Computed values

* Mo(CH3NCH2)(N(CH3)2)3 adsorbed on Mo(321): r2SCAN+rVV10//rev-vdW-DF2 (remark: the same calculation in rev-vdW-DF2 missed its lab check; some starts fell apart, so it may be short-lived) formation energy taking Mo(s), CH4(g), NH3(g) and H2(g) as the reference states 5.43 eV
* transition state in the aqueous cleavage of the Ge-Ge bond of GeH2(GeH3)-GeH3 (a cluster model of germanium) by HF2⁻, 3 further explicit waters, etchant at 1 mol/L, direct path with no adduct; at this point: Ge-F forms, Ge-Ge breaks and H transfer: ωB97M-V/SMD//B3LYP-D4 bond order (Wiberg) of the Ge–Ge linkage to the departing fragment 0.49, IAO-derived charge of the germanium center 0.52 e, q_IAO(leaving Ge) -0.16 e, Ge-F WBO (bond being formed) 0.35
* gas-phase reaction CH3OH → HCHO + H2: PBE0-D3(BJ) (remark: the same calculation in ωB97M-V missed its lab check on main-group barriers) ΔH‡(298 K), single step 361.0 kJ/mol, activation entropy ΔS‡ at 298 K, 1 bar, one step -5 J/(mol K)
* an isolated pair of neutral Sb atoms, lowest electronic state found, head-on collision, by centre-of-mass energy: scalar-relativistic r2SCAN (remark: not checked against measurements) distance of closest approach r_0 at E = 1 eV 2.017 Å, distance of closest approach r_0 at E = 3 eV 1.936 Å, distance of closest approach r_0 at E = 10 eV 1.770 Å, distance of closest approach r_0 at E = 30 eV 1.541 Å, distance of closest approach r_0 at E = 100 eV 1.253 Å, distance of closest approach r_0 at E = 300 eV 1.002 Å
* gaseous RuF3: ωB97M-V//PBE0-D3(BJ) energy of the doublet relative to the quartet 34.8 kJ/mol
* indium zinc oxide (amorphous, 1 In per 2 Zn), O atom (bonded to 1 In and 3 Zn; 2.94 Å from the defect) at an O vacancy holding one H (charge +1; as H on metal; the missing O was bonded to 3 In and 1 Zn; nearest metals Zn at 2.1 Å, In at 2.1 Å, In at 2.6 Å, In at 3.1 Å and In at 3.2 Å): HSE06 on r2SCAN geometries (remark: such values missed their lab check; a learned potential made the glass) ¹⁷O quadrupole coupling constant (C_Q) 1.00 MHz
* the aqueous cleavage of the Si-O bond of Si(OH)F2-OSiH3 (a cluster model of SiO2) by H2PO4⁻, 3 further explicit waters, etchant at 1 mol/L, associative path: r2SCAN-D4/SMD//B3LYP-D4 (remark: this method missed its lab check; the change with temperature is unreliable) log10(k_Eyring/s⁻¹) per bond at 80 °C with 1 mol/L etchant 7.4, log10(k_Eyring/s⁻¹) per bond at 160 °C with 1 mol/L etchant 6.6
* amorphous InGaZnO_x (In/Ga/Zn molar ratio 1/3/6), In atom (neighbours O at 2.07, 2.13, 2.23, 2.25, 2.26 and 2.27 Å; nearest metal Ga at 3.06 Å; 4.51 Å from the defect) at an O vacancy (charge +1; the missing O was bonded to 1 Ga and 3 Zn; nearest metals Ga at 1.8 Å, Zn at 1.9 Å, Zn at 2.1 Å, Zn at 2.6 Å and Ga at 3.1 Å): LAK on r2SCAN geometries (remark: a learned potential made the glass; this form is never the stable one in HSE06) s-like net spin within the atom's PAW radius 0.003 electrons, p-orbital spin population in the atom's PAW sphere 0.003 electrons, net spin of d character in the atom's projector augmented-wave sphere 0.001 electrons
* osmium (P63/mmc), I2-type BSF on (0001), ε_xx = ε_yy = −2%, with x and y in the plane: r2SCAN (remark: not checked against measurements) fault energy per unit area 703 mJ/m²
* Rh(111) surface with an adatom, reaction Rh* + HCOOH(g) → Rh(HCOO)(g) + 0.5 H2(g) at the added Rh atom (originally bonded to 3 Rh), 1.55 nm² surface cell: rev-vdW-DF2//r2SCAN+rVV10 (remark: not checked against measurements; its electronic state is in doubt; r2SCAN+rVV10's magnetism here may be an artefact) overall energy of reaction per atom etched 3.31 eV
* Cl⁺ fragment ion production via e⁻ + PCl4 → PCl3 + Cl⁺ + 2e⁻ in the gas phase: PBE0-D3(BJ)//ωB97X-D3(BJ) (remark: not checked against measurements) thermochemical reaction threshold ΔE(0 K) 14.10 eV
* model SiOCH: methylated a-SiO2, 2.8 Si-CH3 nm⁻², 1.4 OH nm⁻², reaction O-H* + MoF6 → O-MoF5* + HF, 1.45 nm² supercell: HSE06-D3(BJ)//r2SCAN+rVV10 (remark: r2SCAN+rVV10 missed its lab check on barriers; one patch of a glass that a learned potential made; the slab may have a lower form) E_a from the adsorbed state 0.99 eV, E_TS relative to the separated reactants 0.43 eV